With a mean-field microkinetic model on RPBE//rev-vdW-DF2 (worse than guessing on published processes), we obtain for the Ir(CH2CHCHCH2)Cp/H2O thermal ALD process for Ir on Ir(211) (doses: 10 Pa for 2 s then 100 Pa for 10 s, with 5 s purges) (remark: this model missed its lab check; every site acts as a step edge in the model; the precursor already loosens a ligand as it lands; the model has no sink for the precursor's carbon, so any that stays limits growth; no growth of Ir, with solid C favoured; that may be false, as this functional puts deposition too far uphill; not yet steady) a net GPC (Ir, 100 °C) of 0.0082 atoms/nm² and a net GPC (Ir, 200 °C) of 0.00 atoms/nm².